Simulation summary

| Crystal | System | Method | Remark | Si–N distance (attacked atom to the molecule's N) [angstrom] |
|---|---|---|---|---|
| silicon-rich hydrogenated amorphous silicon nitride (SiN:H) with 13% H (modelled as Si52N56H16) | reaction Si-H + NH3 → Si-NH2 + H2 of one molecule with one Si-H bond, at one 1.49 Å bond picked for a low product, with the attacked Si bonded to 1 H, 2 N and 1 Si, and the leaving H to 1 Si, in the product | r2SCAN+rVV10 | the glass is a bond-switching model | 1.72 |